DFT results

Q: What does r2SCAN+rVV10 give for the 1L-GeSe/Cu3Au(111) interface?
A: The unrelaxed work of separation W_sep is 1.07 J m⁻², the vertical separation dz at the interface is 2.56 Å, the contact work function is 5.07 eV and the ΔE_vac on adding the sheet is -0.539 eV.

Task: estimate the r2SCAN with HSE06 band edges result for the HfGe2/ZnSe(001) interface (remark: this method failed a lab check: a barrier's change between two contacts on one III–V crystal; this method failed a lab check: a barrier's change between two nitrides or other such compounds on Si or Ge).
Answer: electron barrier height 1.06 eV and hole barrier height 1.23 eV